Calculated properties

compound & system & theory & shortest O-Ru distance (adsorbate O, surface Ru) [Å] & intra-adsorbate C–H bond length [Å] & intra-adsorbate C–O bond length [Å] & intra-adsorbate O–H bond length [Å] \\
\hline
CH3OH adsorbed on Ru(10-15) precovered with 1.2 dmpd per nm² & 1.69 nm² cell, dmpd: 2,4-dimethylpentadienyl & rev-vdW-DF2 & 2.24 & 1.10 & 1.45 & 1.00 \\